Simulation summary

CH3CCH3 on Co/Si-terminated CoSi(100) by RPBE//rev-vdW-DF2 (remark: the same calculation in rev-vdW-DF2 missed its lab check) → formation energy referenced to gas-phase CH4 and H2 2.97 eV
pair of neutral Mg and Ir atoms in vacuum, lowest electronic state found, head-on collision, by centre-of-mass energy by scalar-relativistic r2SCAN (remark: not checked against measurements; lacks spin-orbit coupling, which matters here) → minimum internuclear distance at a collision energy of 1 eV 1.840 Å, minimum internuclear distance at a collision energy of 3 eV 1.728 Å, minimum internuclear distance at a collision energy of 10 eV 1.524 Å, minimum internuclear distance at a collision energy of 30 eV 1.278 Å, minimum internuclear distance at a collision energy of 100 eV 1.012 Å
uncovered Mo(110) vs. NH2/NH-terminated amorphous Si3N4 (4.3 and 4.3 per nm² respectively), initial uptake of MoF6 with no inhibitor, precursor at 10 Pa by transition-state theory on optB88-vdW//r2SCAN+rVV10 (no better than guessing on published processes) (remark: r2SCAN+rVV10 missed its lab check on sticking probabilities; first steps on ideal surfaces, not a film's selectivity; one patch of a glass that a learned potential made; the limits are for a further step that takes 1 s or no time; the slab has a lower form; this approach missed its lab check on selectivity; uptake on Mo(110) may be too high) → lower bound on log10 of the ratio of uptake rates, Mo(110) to Si3N4, at 550 °C 1.4, upper bound for the uptake rate on Mo(110) relative to that on Si3N4, as log10, at 550 °C 2.4
a-SiO2 with an OH site density of 4.1 sites/nm², reaction [C4H9O3P]H* + Hf(MeCp)2Me(OMe) → [C4H9O3P]Hf(MeCp)2(OMe)* + CH4 (Hf(MeCp)2Me(OMe) = methoxo(methyl)bis(methylcyclopentadienyl)hafnium) at a full inhibitor layer of butylphosphonic acid (bound by BuPO3H2 + OH* → PC4H10O3* + H2O; 3.4 per nm²), 1.45 nm² cell, gas at 10 Pa by transition-state theory on HSE06-D3(BJ)//r2SCAN+rVV10 (remark: not checked against measurements; a spectator ligand has slipped on or left its metal; from a constrained structure, not a true saddle; one patch of a glass that a learned potential made; the slab has a lower form; the top may be a constrained point on the way into the layer; with estimated vibrations) → common logarithm of the rate coefficient for the reverse process (per second) at 250 °C -11.8
acid hydrolysis of the Si–N bond in the silicon nitride cluster model Si(NHSiH3)2F-NHSiH3 by H3O⁺ in aqueous solution, 3 further explicit waters, etchant at 1 mol/L, associative path by LC-ωPBE-D3(BJ)/SMD//B3LYP-D4 (remark: this method missed its lab check; the change with temperature is unreliable; ωB97M-V's Si-N barriers are far below those from measured etch rates) → log10 of the pseudo-first-order Eyring rate constant per bond in s⁻¹ at 80 °C and 1 mol/L etchant 3.9, log10 of the pseudo-first-order Eyring rate constant per bond in s⁻¹ at 160 °C and 1 mol/L etchant 3.9
CrB-type HfAl [Cmcm], (011) top surface, current along [100], single crystal with fully diffuse surfaces by r2SCAN + a Boltzmann size-effect model (remark: not checked against measurements; its bulk resistivity comes from a calculation that missed its lab check) → electrical resistivity at T = 295 K for a square cross-section interconnect line with 5 nm width 22.1 μΩ·cm, electrical resistivity at T = 295 K for a square cross-section interconnect line with 10 nm width 18.0 μΩ·cm, electrical resistivity at T = 295 K for a square cross-section interconnect line with 20 nm width 16.0 μΩ·cm
Ru(PF3)4* → Ru(PF3)3* + PF3* on Ru(0001) by rev-vdW-DF2 (remark: this method puts whole depositions too far uphill) → ΔE of reaction with adsorbates at infinite separation -1.27 eV
amorphous In-Ga-Zn oxide (In:Ga:Zn = 3:1:1), O atom (bonded to 1 In, 1 Ga and 1 Zn; 3.16 Å from the defect) at an O vacancy holding two H (charge +2; as one H on metal and a hydroxyl; the missing O was bonded to 1 In and 3 Zn; nearest metals In at 2.0 Å, Zn at 2.1 Å, Zn at 2.3 Å, Zn at 2.8 Å and Zn at 3.1 Å) by r2SCAN (remark: such values missed their lab check; a learned potential made the glass) → C_Q (e²qQ/h) of ¹⁷O 4.53 MHz, EFG asymmetry parameter η 0.09
silicon-I, Zn substitutional (Zn_Si), in its lowest form at each charge by r2SCAN (remark: the spin is unsure) → acceptor ionization energy (0/−1) 0.16 eV, pressure coefficient of the (0/-1) transition level relative to the valence band maximum -4 meV/GPa, pressure coefficient of the depth of the (0/-1) charge transition level below the conduction band edge -14 meV/GPa [observed: Si (Fd-3m): defect level above the valence band 0.31 eV (for Zn, 300 K, acceptor)]
Rh(CH3)(CO)2 + H → Rh(CO)2 + CH4 reaction with all species adsorbed on Al/Rh-terminated RhAl(110) by rev-vdW-DF2 → TS Rh···C distance (bond cleavage) 2.21 Å, C-H bond length in the transition state (forming bond) 1.59 Å, magnitude of the imaginary frequency at the transition state in the rigid-slab approximation 610 cm-1, net Bader charge of the adsorbate at the transition state -0.71 e, zero-point energy contribution to the forward activation barrier -0.03 eV
pair of neutral C and La atoms in vacuum, lowest electronic state found, spin-unrestricted by scalar-relativistic r2SCAN → N↑ − N↓ at 1 Å separation 1, N↑ − N↓ at 1.1 Å separation 1, N↑ − N↓ at 1.2 Å separation 1, N↑ − N↓ at 1.3 Å separation 1, N↑ − N↓ at 1.4 Å separation 1, N↑ − N↓ at 1.5 Å separation 1
germanium dangling bond with two Ge neighbors and one O neighbor, near the interface between Ge(001) and HfO2, 0.4 Å into the Ge from interface 2, the lower (001) face of Ge against HfO2, total charge +1, reaction: Ge-H + H on an anion → bare Ge + H2 by HISS + transition-state theory with a kT/h prefactor (remark: one path at one site in one model; the bonds that change differ from those named; may include a change elsewhere in the stack; not checked against measurements) → log10(kf/s⁻¹) with zero-point energy correction at 125 °C -19.4, log10(kf/s⁻¹) with zero-point energy correction at 400 °C -6.0